| Compound | Case | Theory | Remark | E_bind to an adjacent Zr vacancy (> 0 for attraction) [eV] |
|---|---|---|---|---|
| Zr-site Bi in amorphous Zr₄₁Si₁₁N₄₈ | mean over sites | RPBE on r2SCAN geometries | not checked against measurements; a learned potential made the glass; some hops differ from the host atom's; sites were chosen for an easy hop of the host's atom | -0.14 |